{"formula": "a-In-Zn-O (cation ratio In:Zn = 1:3)", "case": "H atom (of a hydroxyl; nearest O at 0.997 and 1.66 Å; its O has Zn at 2.01 Å (which has 4 O), In at 2.10 Å (5 O), In at 2.54 Å (6 O)) at interstitial H (charge +1; as a hydroxyl; nearest metals Zn at 2.3 Å, Zn at 2.5 Å, In at 2.8 Å, In at 2.8 Å and In at 3.0 Å)", "xc": "HSE06 on r2SCAN geometries", "remark": "such values missed their lab check, which had only other elements; a learned potential made the glass; includes a lasting rearrangement of the glass", "²H quadrupole coupling constant C_Q [MHz]": 0.206, "electric field gradient asymmetry parameter": 0.05}
{"formula": "a-Ga-Zn-O (cation ratio Ga:Zn = 5:1)", "case": "H atom (neighbours Ga at 1.54 Å (which has 3 O); nearest O at 2.56 and 2.71 Å) at interstitial H (charge -1; as H on metal; nearest metals Ga at 1.5 Å, Ga at 2.7 Å, Ga at 2.8 Å, Ga at 3.2 Å and Zn at 3.4 Å)", "xc": "HSE06 on r2SCAN geometries", "remark": "such values missed their lab check, which had only other elements; a learned potential made the glass; usually not the lowest form at this charge", "²H quadrupole coupling constant C_Q [MHz]": 0.079, "electric field gradient asymmetry parameter": 0.02}
{"formula": "amorphous In-Ga-Zn-O (In:Ga:Zn = 4:1:1)", "case": "H atom (neighbours Ga at 1.57 Å (which has 3 O), In at 1.99 Å (5 O); nearest O at 2.24 and 2.51 Å) at an O vacancy with one H 3.5 Å away (charge -1; as H on metal; the missing O was bonded to 2 In and 1 Ga; the metals nearest to the vacant site are In at 1.7 Å, In at 1.8 Å, In at 2.1 Å, In at 3.0 Å and In at 3.6 Å)", "xc": "HSE06 on r2SCAN geometries", "remark": "such values missed their lab check, which had only other elements; a learned potential made the glass; it may ionize in a larger cell; metals trap two of the electrons, and in HSE06 such forms are almost never as stable as charge +1", "²H quadrupole coupling constant C_Q [MHz]": 0.096, "electric field gradient asymmetry parameter": 0.09}
{"formula": "amorphous Ga2O3", "case": "H atom (neighbours Ga at 1.64 Å (which has 4 O), Ga at 1.81 Å (4 O); nearest O at 2.35 and 2.36 Å) at an O vacancy with one H 2.6 Å away (charge -1; as H on metal; the missing O was bonded to 4 Ga; the metals nearest to the vacant site are Ga at 1.5 Å, Ga at 1.8 Å, Ga at 2.3 Å, Ga at 2.3 Å and Ga at 3.3 Å)", "xc": "LAK on r2SCAN geometries", "remark": "such values missed their lab check, which had only other elements; a learned potential made the glass; metals trap two of the electrons", "²H quadrupole coupling constant C_Q [MHz]": 0.057, "electric field gradient asymmetry parameter": 0.80}
{"formula": "a-In-Ga-O (cation ratio In:Ga = 1:5)", "case": "H atom (of a hydroxyl; nearest O at 0.998 and 1.68 Å; its O has Ga at 1.99 Å (which has 5 O), Ga at 1.99 Å (4 O), Ga at 2.03 Å (5 O)) at an O vacancy with two H 4.2 and 7.2 Å away (charge +2; as one H on metal and a hydroxyl; the missing O was bonded to 3 Ga; the metals nearest to the vacant site are Ga at 1.9 Å, Ga at 2.2 Å, Ga at 2.3 Å, Ga at 3.0 Å and Ga at 3.0 Å)", "xc": "r2SCAN", "remark": "such values missed their lab check, which had only other elements; a learned potential made the glass", "²H quadrupole coupling constant C_Q [MHz]": 0.190, "electric field gradient asymmetry parameter": 0.14}
{"formula": "a-Ga-Zn-O (cation ratio Ga:Zn = 2:1)", "case": "H atom (neighbours Zn at 1.63 Å (which has 3 O), Ga at 1.87 Å (4 O); nearest O at 2.45 and 2.45 Å) at interstitial H (charge -1; as H on metal; nearest metals Zn at 1.6 Å, Ga at 1.9 Å, Ga at 2.9 Å, Ga at 2.9 Å and Ga at 3.0 Å)", "xc": "r2SCAN", "remark": "such values missed their lab check, which had only other elements; a learned potential made the glass; usually not the lowest form at this charge; the sign means little, as η is near 1", "²H quadrupole coupling constant C_Q [MHz]": 0.043, "electric field gradient asymmetry parameter": 0.89}
{"formula": "a-In-Zn-O (cation ratio In:Zn = 1:5)", "case": "H atom (neighbours Zn at 1.71 Å (which has 3 O), Zn at 1.73 Å (3 O), Zn at 2.23 Å (3 O); nearest O at 2.60 and 2.81 Å) at an O vacancy holding one H (charge +1; as H on metal; the missing O was bonded to 4 Zn; nearest metals Zn at 1.9 Å, Zn at 2.0 Å, Zn at 2.1 Å, Zn at 2.1 Å and Zn at 3.5 Å)", "xc": "r2SCAN", "remark": "such values missed their lab check, which had only other elements; a learned potential made the glass", "²H quadrupole coupling constant C_Q [MHz]": 0.047, "electric field gradient asymmetry parameter": 0.50}
{"formula": "amorphous In-Ga-Zn oxide (In:Ga:Zn = 2:3:1)", "case": "H atom (of a hydroxyl; nearest O at 1.029 and 1.49 Å; its O has Ga at 1.84 Å (which has 4 O), In at 2.13 Å (6 O)) at interstitial H (charge -1; as a hydroxyl; nearest metals Ga at 2.1 Å, Ga at 2.3 Å, In at 2.4 Å, Zn at 2.7 Å and Zn at 3.2 Å)", "xc": "LAK on r2SCAN geometries", "remark": "such values missed their lab check, which had only other elements; a learned potential made the glass; the structure isn't a minimum in HSE06; metals trap two of the electrons, and in HSE06 such forms are almost never as stable as charge +1", "²H quadrupole coupling constant C_Q [MHz]": 0.126, "electric field gradient asymmetry parameter": 0.32}
{"formula": "a-Ga-Zn-O (cation ratio Ga:Zn = 1:1)", "case": "H atom (neighbours Zn at 1.63 Å (which has 4 O), Zn at 1.77 Å (4 O); nearest O at 2.60 and 2.61 Å) at an O vacancy with one H 2.5 Å away (charge -1; as H on metal; the missing O was bonded to 1 Ga and 2 Zn; the metals nearest to the vacant site are Ga at 1.6 Å, Zn at 1.7 Å, Zn at 2.2 Å, Ga at 2.9 Å and Ga at 3.3 Å)", "xc": "LAK on r2SCAN geometries", "remark": "such values missed their lab check, which had only other elements; a learned potential made the glass; metals trap two of the electrons", "²H quadrupole coupling constant C_Q [MHz]": 0.071, "electric field gradient asymmetry parameter": 0.23}
{"formula": "amorphous In-Ga-Zn oxide (In:Ga:Zn = 1:4:1)", "case": "H atom (of a hydroxyl; nearest O at 0.983 and 1.90 Å; its O has Zn at 1.99 Å (which has 4 O), Ga at 2.04 Å (5 O), Zn at 2.17 Å (4 O)) at an O vacancy holding two H (charge +2; as one H on metal and a hydroxyl; the missing O was bonded to 1 In, 1 Ga and 1 Zn; nearest metals Ga at 2.1 Å, Zn at 2.2 Å, In at 2.7 Å, Ga at 2.8 Å and Zn at 3.1 Å)", "xc": "HSE06 on r2SCAN geometries", "remark": "such values missed their lab check, which had only other elements; a learned potential made the glass", "²H quadrupole coupling constant C_Q [MHz]": 0.244, "electric field gradient asymmetry parameter": 0.03}
{"formula": "amorphous In-Zn oxide (In:Zn = 2:1)", "case": "H atom (neighbours Zn at 1.70 Å (which has 4 O), Zn at 1.74 Å (4 O), In at 2.39 Å (3 O); nearest O at 2.74 and 2.82 Å) at an O vacancy holding one H (charge -1; as H on metal; the missing O was bonded to 2 In and 1 Zn; nearest metals In at 1.4 Å, In at 2.0 Å, Zn at 3.1 Å, Zn at 3.2 Å and In at 3.7 Å)", "xc": "r2SCAN", "remark": "such values missed their lab check, which had only other elements; a learned potential made the glass; metals trap two of the electrons, and in HSE06 such forms are almost never as stable as charge +1; includes a lasting rearrangement of the glass; the sign means little, as η is near 1", "²H quadrupole coupling constant C_Q [MHz]": -0.041, "electric field gradient asymmetry parameter": 0.95}
{"formula": "amorphous In-Ga-Zn oxide (In:Ga:Zn = 1:3:2)", "case": "H atom (neighbours In at 1.79 Å (which has 4 O), Zn at 2.11 Å (4 O); nearest O at 2.52 and 2.66 Å) at an O vacancy with one H 2.5 Å away (charge -1; as H on metal; the missing O was bonded to 2 In, 1 Ga and 1 Zn; the metals nearest to the vacant site are In at 1.8 Å, In at 1.9 Å, Ga at 2.3 Å, Zn at 2.5 Å and Zn at 3.7 Å)", "xc": "HSE06 on r2SCAN geometries", "remark": "such values missed their lab check, which had only other elements; a learned potential made the glass; metals trap two of the electrons, and in HSE06 such forms are almost never as stable as charge +1", "²H quadrupole coupling constant C_Q [MHz]": 0.048, "electric field gradient asymmetry parameter": 0.29}
{"formula": "amorphous In-Ga-Zn oxide (In:Ga:Zn = 2:1:2)", "case": "H atom (of a hydroxyl; nearest O at 0.978 and 1.99 Å; its O has Zn at 1.96 Å (which has 4 O), Zn at 1.96 Å (4 O), Zn at 2.19 Å (5 O)) at interstitial H (charge +1; as a hydroxyl; nearest metals Zn at 2.4 Å, Zn at 2.5 Å, Zn at 2.5 Å, In at 2.6 Å and In at 3.0 Å)", "xc": "r2SCAN", "remark": "such values missed their lab check, which had only other elements; a learned potential made the glass; includes a lasting rearrangement of the glass", "²H quadrupole coupling constant C_Q [MHz]": 0.256, "electric field gradient asymmetry parameter": 0.07}
{"formula": "amorphous In-Zn oxide (In:Zn = 5:1)", "case": "H atom (of a hydroxyl; nearest O at 1.000 and 1.56 Å; its O has In at 2.14 Å (which has 5 O), In at 2.15 Å (6 O)) at interstitial H (charge -1; as a hydroxyl; nearest metals In at 2.6 Å, In at 2.7 Å, In at 2.7 Å, In at 3.0 Å and In at 3.1 Å)", "xc": "LAK on r2SCAN geometries", "remark": "such values missed their lab check, which had only other elements; a learned potential made the glass; it may ionize in a larger cell; metals trap two of the electrons, and in HSE06 such forms are almost never as stable as charge +1; includes a lasting rearrangement of the glass", "²H quadrupole coupling constant C_Q [MHz]": 0.185, "electric field gradient asymmetry parameter": 0.09}
{"formula": "amorphous In-Ga-Zn-O (In:Ga:Zn = 3:1:1)", "case": "H atom (neighbours Zn at 1.70 Å (which has 3 O), Zn at 1.81 Å (3 O), In at 2.17 Å (5 O); nearest O at 2.57 and 2.86 Å) at an O vacancy holding one H (charge -1; as H on metal; the missing O was bonded to 2 In and 2 Zn; nearest metals Zn at 1.8 Å, Zn at 1.9 Å, In at 2.1 Å, In at 2.6 Å and Zn at 3.7 Å)", "xc": "HSE06 on r2SCAN geometries", "remark": "such values missed their lab check, which had only other elements; a learned potential made the glass; it may ionize in a larger cell; metals trap two of the electrons, and in HSE06 such forms are almost never as stable as charge +1", "²H quadrupole coupling constant C_Q [MHz]": 0.048, "electric field gradient asymmetry parameter": 0.86}
{"formula": "a-In-Ga-O (cation ratio In:Ga = 3:1)", "case": "H atom (neighbours In at 1.95 Å (which has 4 O), In at 2.07 Å (5 O), In at 2.08 Å (4 O), In at 2.43 Å (6 O); nearest O at 2.38 and 2.39 Å) at interstitial H (charge -1; as H on metal; nearest metals In at 2.0 Å, In at 2.1 Å, In at 2.1 Å, In at 2.4 Å and In at 4.0 Å)", "xc": "LAK on r2SCAN geometries", "remark": "such values missed their lab check, which had only other elements; a learned potential made the glass; usually not the lowest form at this charge; the sign means little, as η is near 1", "²H quadrupole coupling constant C_Q [MHz]": -0.023, "electric field gradient asymmetry parameter": 0.91}
{"formula": "amorphous form of InGaZnO4", "case": "H atom (neighbours Zn at 1.73 Å (which has 4 O), In at 1.77 Å (4 O); nearest O at 2.38 and 2.48 Å) at an O vacancy with one H 2.7 Å away (charge -1; as H on metal; the missing O was bonded to 1 In and 2 Zn; the metals nearest to the vacant site are Zn at 1.2 Å, Zn at 1.8 Å, In at 2.3 Å, Ga at 2.9 Å and Ga at 2.9 Å)", "xc": "LAK on r2SCAN geometries", "remark": "such values missed their lab check, which had only other elements; a learned potential made the glass; metals trap two of the electrons, and in HSE06 such forms are almost never as stable as charge +1", "²H quadrupole coupling constant C_Q [MHz]": 0.088, "electric field gradient asymmetry parameter": 0.06}
{"formula": "amorphous In-Ga-Zn-O (In:Ga:Zn = 1:1:2)", "case": "H atom (of a hydroxyl; nearest O at 0.970 and 2.43 Å; its O has In at 2.18 Å (which has 6 O), In at 2.19 Å (6 O)) at interstitial H (charge +1; as a hydroxyl; nearest metals In at 2.7 Å, In at 2.8 Å, Zn at 2.9 Å, Zn at 2.9 Å and Ga at 3.1 Å)", "xc": "LAK on r2SCAN geometries", "remark": "such values missed their lab check, which had only other elements; a learned potential made the glass", "²H quadrupole coupling constant C_Q [MHz]": 0.290, "electric field gradient asymmetry parameter": 0.03}
{"formula": "a-In-Zn-O (cation ratio In:Zn = 1:2)", "case": "H atom (neighbours Zn at 1.59 Å (which has 3 O), Zn at 1.88 Å (3 O), In at 2.17 Å (5 O); nearest O at 2.43 and 2.53 Å) at interstitial H (charge -1; as H on metal; nearest metals Zn at 1.6 Å, Zn at 1.9 Å, In at 2.2 Å, Zn at 3.0 Å and In at 3.4 Å)", "xc": "HSE06 on r2SCAN geometries", "remark": "such values missed their lab check, which had only other elements; a learned potential made the glass; usually not the lowest form at this charge; the sign means little, as η is near 1", "²H quadrupole coupling constant C_Q [MHz]": -0.050, "electric field gradient asymmetry parameter": 0.83}
{"formula": "amorphous In-Ga-Zn-O (In:Ga:Zn = 1:3:6)", "case": "H atom (of a hydroxyl; nearest O at 0.993 and 1.77 Å; its O has Zn at 1.97 Å (which has 4 O), Zn at 2.07 Å (4 O), In at 2.34 Å (6 O)) at interstitial H (charge +1; as a hydroxyl; nearest metals Zn at 2.3 Å, Zn at 2.4 Å, Zn at 2.5 Å, Zn at 2.6 Å and In at 2.8 Å)", "xc": "HSE06 on r2SCAN geometries", "remark": "such values missed their lab check, which had only other elements; a learned potential made the glass; includes a lasting rearrangement of the glass", "²H quadrupole coupling constant C_Q [MHz]": 0.211, "electric field gradient asymmetry parameter": 0.02}
{"formula": "a-In-Ga-O (cation ratio In:Ga = 1:2)", "case": "H atom (neighbours Ga at 1.63 Å (which has 3 O), In at 1.87 Å (4 O); nearest O at 2.48 and 2.66 Å) at interstitial H (charge -1; as H on metal; nearest metals Ga at 1.6 Å, In at 1.9 Å, Ga at 2.9 Å, Ga at 3.3 Å and In at 3.6 Å)", "xc": "HSE06 on r2SCAN geometries", "remark": "such values missed their lab check, which had only other elements; a learned potential made the glass; usually not the lowest form at this charge", "²H quadrupole coupling constant C_Q [MHz]": 0.077, "electric field gradient asymmetry parameter": 0.39}
{"formula": "amorphous In-Ga-Zn oxide (In:Ga:Zn = 2:1:3)", "case": "H atom (of a hydroxyl; nearest O at 1.005 and 1.64 Å; its O has In at 2.20 Å (which has 5 O), Zn at 2.26 Å (5 O), In at 2.40 Å (6 O)) at interstitial H (charge +1; as a hydroxyl; nearest metals In at 2.5 Å, In at 2.6 Å, Ga at 2.6 Å, Zn at 2.7 Å and In at 2.7 Å)", "xc": "r2SCAN", "remark": "such values missed their lab check, which had only other elements; a learned potential made the glass", "²H quadrupole coupling constant C_Q [MHz]": 0.179, "electric field gradient asymmetry parameter": 0.06}
{"formula": "a-In-Ga-O (cation ratio In:Ga = 2:1)", "case": "H atom (of a hydroxyl; nearest O at 0.986 and 2.37 Å; its O has In at 2.09 Å (which has 6 O), In at 2.32 Å (6 O), In at 2.39 Å (7 O)) at interstitial H (charge -1; as a hydroxyl; nearest metals In at 2.1 Å, In at 2.4 Å, In at 2.4 Å, In at 2.7 Å and In at 2.8 Å)", "xc": "r2SCAN", "remark": "such values missed their lab check, which had only other elements; a learned potential made the glass; the structure isn't a minimum in HSE06; it may ionize in a larger cell; metals trap two of the electrons, and in HSE06 such forms are almost never as stable as charge +1", "²H quadrupole coupling constant C_Q [MHz]": 0.238, "electric field gradient asymmetry parameter": 0.08}
{"formula": "a-Ga-Zn-O (cation ratio Ga:Zn = 1:2)", "case": "H atom (of a hydroxyl; nearest O at 0.974 and 1.77 Å; its O has Zn at 1.94 Å (which has 4 O), Zn at 2.11 Å (4 O)) at interstitial H (charge -1; as a hydroxyl; nearest metals Zn at 2.4 Å, Ga at 2.6 Å, Zn at 2.6 Å, Ga at 2.6 Å and Zn at 3.0 Å)", "xc": "HSE06 on r2SCAN geometries", "remark": "such values missed their lab check, which had only other elements; a learned potential made the glass; metals trap two of the electrons, and in HSE06 such forms are almost never as stable as charge +1", "²H quadrupole coupling constant C_Q [MHz]": 0.261, "electric field gradient asymmetry parameter": 0.05}